Computed values

compound  space group  case  functional  remark  result  expt.
AlB5N4P2  Amm2  at 4.5 GPa  PBE+D3(BJ)  -  computed bandgap 0.59 eV  -
B$_3$PAsSb  P3m1, No. 156  -  PET-OMAD-S (machine-learned potential)  -  second-order elastic constant C$_{44}$ 84.35 GPa; Poisson's ratio (Hill) 0.210; estimated Vickers hardness (empirical correlation) 14.19 GPa; longitudinal wave velocity of the polycrystalline aggregate 7.120 km s⁻¹; polycrystalline transverse sound velocity 4.315 km s⁻¹; Debye temperature Θ$_D$ from the average sound velocity 585.5 K  -
Sr2PbMoO6  Fm-3m  -  PET-OMat-S (machine-learned potential)  -  volume per atom 16.0 Å^3/atom  -
NbCo$_2$Al  P4/mmm, No. 123  -  AM05  -  lowest ω$_{opt}$(Γ) (< 0 if imaginary) 170.6 cm⁻¹  -
CdZnO2  P3m1  -  PBEsol  -  volume per atom 14.0 Å^3/atom  -
FeIrPdNi  Pmmm, No. 47  -  PBE  -  volume per atom 13.4 Å^3/atom  -
RuCo$_5$  C2/m, No. 12  (100) plane strained biaxially by -1%  PET-OMat-S (machine-learned potential)  -  ΔE vs. the undeformed cell 2.904 meV per atom; mean biaxial stress (tension positive) -4.150 GPa  -
PdNi$_3$Sn$_4$  Pm, No. 6  -  r2SCAN  doubtful: it includes the strain energy of another functional's geometry  formation energy from the elements -0.24 eV/atom  -
ZrI$_4$  P$\bar{4}$3m, No. 215  (001) plane strained biaxially by +2%  GW (G0W0 from PBE)  -  computed minimum direct band gap 4.501 eV  -
P  -  freestanding sheet, in-plane ε$_{xx}$ = ε$_{yy}$ = +1.6%  MS2  -  lowest ω$_{opt}$(Γ) (< 0 if imaginary) 156.4 cm⁻¹  -
ordered Ga$_{0.5}$Al$_{0.5}$As  P3m1, No. 156  -  PBEsol  -  crystal density 4.486 g/cm³; mean nearest-neighbour distance 2.454 Å; length of lattice vector a 4.000 Å; lattice parameter c 19.76 Å; mean distance between the arsenic site and the 4 closest atoms 2.456 Å  -
Au$_2$S  Pn$\bar{3}$m, No. 224  -  LDA  -  computed bandgap 2.00 eV  -
SnS$_2$  I$\bar{4}$2d, No. 122  -  PET-OMAD-S+D3(BJ) (machine-learned potential)  -  bulk elastic modulus 24 GPa  SnS2 (P-3m1): bulk modulus 27.9 GPa
Sb$_2$GaP$_3$  Imm2, No. 44  -  PBEsol  -  volume per atom 21.2 Å^3/atom  -
CoAl  Pm-3m  on the lattice of RuAl  SevenNet-0 (machine-learned potential)  -  bulk elastic modulus 68 GPa  unstrained CoAl (CsCl type, Pm-3m): bulk modulus 162 GPa
In3AlN2As2  Cmm2  on the lattice of In3AlN2P2  PBE  -  DOS within ~0.2 eV of E$_F$ 0.141 states/eV per atom  -
Mo$_4$S$_5$SeTe$_2$  Cm, No. 8  (100) plane strained biaxially by -1.5%  rev-vdW-DF2  -  length of lattice vector a 26.97 Å; b lattice parameter 3.230 Å; lattice parameter c 5.560 Å; crystal density 6.136 g/cm³; mean nearest-neighbour distance 2.464 Å; shortest Mo nearest-neighbour distance 2.386 Å  -
TaWS$_4$  P$\bar{3}$m1, No. 164  +2.4% equibiaxial strain in (0001), other strain components zero  PBE+D3(BJ)  doubtful  DOS within ~0.4 eV of E$_F$ 0.325 states/eV per atom  -
PbSb$_2$S$_2$Te$_2$  R$\bar{3}$m, No. 166  -  LDA  -  second-order elastic constant C$_{44}$ 36.64 GPa; Poisson's ratio (Hill) 0.258  -
rhombohedral KNbO3  R3m  -  GW (G0W0 from PBE)  -  computed minimum direct band gap 4.332 eV  -
Li$_3$AuO  Pm$\bar{3}$m, No. 221  -  PBE  -  computed bandgap 0.94 eV  -
Nb2CN  P3m1  -2% uniaxial strain along [1-100]  PBE  -  ⟨ε$_⊥$⟩ 0.797 %  -
Co$_3$Ni$_2$Si$_{10}$  C2/m, No. 12  -  LDA  -  DOS within ~0.4 eV of E$_F$ 0.216 states/eV per atom  -
ordered Zr$_{0.5}$Ti$_{0.5}$Si  Pmm2, No. 25  pressurized to 15 GPa  PBE  doubtful  largest Ti–ligand distance in the first coordination shell 2.839 Å  -